First-principles data

transition-state theory on r2SCAN+rVV10 predicts that the reaction C2H5* + H2 → C2H6 + H* at a full inhibitor layer of iodoethane (bound by EtI → C2H5* + I*; 2.6 per nm²) on bare Mo(110) (1.54 nm² cell, gas at 10 Pa) (remark: this method missed its lab check on layers' densities and losses; a lower path may exist; the saddle may be that of another motion) has an Arrhenius activation energy referenced to the adsorbed state at 250 °C of 0.49 eV, a log10 of the forward prefactor in s⁻¹ at 250 °C, with the adsorbed state as the initial state of 9.8, a log10 of the rate constant from the adsorbed state in s⁻¹ at 250 °C of 5.1, a log10 of the backward rate constant (s⁻¹) at 250 °C of -0.4 and a log10 of the reactive sticking probability at 250 °C of -7.0. r2SCAN+rVV10 gives the reaction O-H* + Ru(EtCp)2 → O-Ru(EtCp)* + EtCpH (Ru(EtCp)2 = bis(ethylcyclopentadienyl)ruthenium) at a full inhibitor layer of butylphosphonic acid (bound by BuPO3H2 + OH* → PC4H10O3* + H2O; 3.8 per nm²), less one molecule per cell, on disordered RuO2 layer on Ru(0001), with 3.8 OH per nm² (a model of ruthenium's native oxide) (1.57 nm² cell) (remark: not checked against measurements; from a constrained structure, not a true saddle; its electronic state is in doubt; one patch of a glass that a learned potential made; the reference layer relaxed to a lower form) an apparent barrier (transition state vs. separated reactants) of 4.64 eV and an increase in TS energy caused by the inhibitor, relative to the uninhibited surface, each at its best site of 4.36 eV. transition-state theory on rev-vdW-DF2//r2SCAN+rVV10 predicts that H2 adsorbed on Cu2O(100) with 5.6 bridging OH per nm² (a model of copper's native oxide), carrying the product of MoCp2H2 → MoH(C5H5)2* + H* (1.43 nm² cell, gas at 10 Pa) (remark: not checked against measurements) has a log10 θeq of the intact molecule at 250 °C, neglecting reactions of -7.2. r2SCAN+rVV10 gives the reaction [C6H13S]* + Mo(CO)6 → [C6H13S]Mo(CO)5* + CO at a full inhibitor layer of hexanethiol (bound by HexSH → C6H13S* + ½ H2; 5.6 per nm²), less one molecule per cell, on bare TiN(100) (1.78 nm² cell) (remark: not checked against measurements; other bonds change too) a reaction energy to the adsorbed products, relative to the separated reactants of 1.90 eV and a net reaction energy with reactants and products at infinite separation of 1.56 eV. r2SCAN+rVV10 predicts that the reaction Ge-H* + SiHCl3 → Ge-Cl* + SiH2Cl2 on Ge(100)-(2×1):H with one H per dimer atom (lateral cell area: 1.28 nm²) has a Ge–Cl bond length of the newly formed bond in the product of 2.19 angstrom. transition-state theory on HSE06-D3(BJ)//r2SCAN+rVV10 predicts that tetrakis(dimethylamido)hafnium adsorbed on GaN(0001) with a mixed 3:1 OH:H₂O termination, one group on every top Ga atom (lateral cell area: 1.05 nm²) (remark: not checked against measurements; a lower, reacted state exists; the polar slab has an unscreened field; the slab has a lower form) has a common logarithm of k_des in s⁻¹ for the molecularly adsorbed species leaving intact at 150 °C of 11.8. transition-state theory on optB88-vdW//r2SCAN+rVV10 gives the reaction Ru(EtCp)2 → C14H17Ru* + H* (by C-H scission; Ru(EtCp)2 = bis(ethylcyclopentadienyl)ruthenium) on NiSi(010) (bare, space group Pnma, shortest axis b) (1.13 nm² slab cell, gas phase at 10 Pa) (remark: r2SCAN+rVV10 missed its lab check on sticking probabilities; a higher saddle may lie on the way; assumes that the H is carried off; crowded by its periodic images; the adsorbed molecule has a nearly broken bond; the slab has a lower form; with estimated vibrations) a log10 of the net rate per site in s⁻¹ at 150 °C, for this reaction in the absence of competing ones of 1.8, a log10 of the net rate per site in s⁻¹ at 250 °C, for this reaction in the absence of competing ones of 3.8, a log10 of the net rate per site in s⁻¹ at 350 °C, for this reaction in the absence of competing ones of 4.1 and a log10 of the net rate per site in s⁻¹ at 450 °C, for this reaction in the absence of competing ones of 4.1. r2SCAN+rVV10 gives the reaction Ru(tmm)(CO)3 → C7H5O3Ru* + H* (by C-H scission, on the surface's metal atoms; Ru(tmm)(CO)3 = tricarbonyl(trimethylenemethane)ruthenium) on (110) face of tungsten with a half monolayer of atomic oxygen adsorbed in threefold hollow positions (2×1 periodicity) (lateral cell area: 1.13 nm²) (remark: this method missed its lab check on barriers; a structure isn't fully relaxed; the saddle may be that of another motion) an apparent barrier (transition state vs. separated reactants) of 0.01 eV. transition-state theory on rev-vdW-DF2//r2SCAN+rVV10 gives (cyclopentadienyl)tris(dimethylamido)hafnium adsorbed on bare Cu(100) (1.01 nm² cell, gas at 10 Pa) (remark: this method missed its lab check on desorption; crowded by its periodic images; the adsorbed molecule has a nearly broken bond) a log10 θeq of the intact molecule at 250 °C, neglecting reactions of -3.9. transition-state theory on optB88-vdW//r2SCAN+rVV10 predicts that the reaction [C2H3O2]* + CoCp2 → C5H5* + [C2H3O2]Co(C5H5)* (CoCp2 = bis(cyclopentadienyl)cobalt) at a full inhibitor layer of acetic acid (bound by AcOH → C2H3O2* + ½ H2; 6.8 per nm²), less one molecule per cell, on clean Co(0001) (1.47 nm² slab cell, gas phase at 10 Pa) (remark: not checked against measurements; an unconfirmed saddle; its electronic state is in doubt; the product can fall back, so it assumes a further step that takes 1 s; with estimated vibrations) has a log10 of the net rate per site in s⁻¹ at 150 °C, for this reaction in the absence of competing ones of -16.3, a log10 of the net rate per site in s⁻¹ at 250 °C, for this reaction in the absence of competing ones of -15.7 and a log10 of the net rate per site in s⁻¹ at 350 °C, for this reaction in the absence of competing ones of -15.2. transition-state theory on HSE06-D3(BJ)//r2SCAN+rVV10 gives the reaction MoCl5 → MoCl4* + Cl* at a full inhibitor layer of aniline (bound by aniline + OH* → C6H6N* + H2O; 4.6 per nm²) on hydroxylated monoclinic HfO₂(-111) slab with a terminal OH density of 2.3 nm⁻² and a bridging OH density of 2.3 nm⁻² (1.31 nm² slab cell, gas phase at 10 Pa) (remark: not checked against measurements; from a constrained structure, not a true saddle; with estimated vibrations) a log10 of the rate constant from the adsorbed state in s⁻¹ at 400 °C of -30.5. transition-state theory on optB88-vdW//r2SCAN+rVV10 predicts that bis(cyclopentadienyl)dimethylhafnium adsorbed on a full inhibitor layer of acetic acid (bound by AcOH → C2H3O2* + ½ H2; 7.6 per nm²), less one molecule per cell, on clean Ru(0001) (1.57 nm² slab cell, gas phase at 10 Pa) (remark: not checked against measurements; with estimated vibrations) has a log10 θeq of the intact molecule at 250 °C, neglecting reactions of -8.6.